Calculated properties

DFT-PBE gives the (100) surface plane of LaIrSi$_{3}$ (lanthanum iridium silicide) (space group I4mm, no. 107) (4.3-Å-thick slab) an electron work function of 4.25 eV.
DFT-PBEsol predicts that the (110) surface plane of AlFe$_{2}$Si (aluminum iron silicide) (space group Fm-3m, no. 225) (7.9-Å-thick slab) (remark: doubtful) has an electron work function of 4.91 eV.